Calculated properties

freestanding (011)-oriented Hf₀.₅Zr₀.₅O₂ thin film 8 cation layers thick, cut from the ferroelectric orthorhombic Pca2_1 phase, 1 × (H⁺ attached to the negative side, Cl⁻ to the positive side) per 37 Å² cell, Hf and Zr occupying alternate planes, polar along c | r2SCAN+rVV10 (remark: not checked against measurements; the bare film is only metastable) | HCl adsorption energy per pair of charges placed on the faces, relative to the clean slab (negative if exothermic): -3.414 eV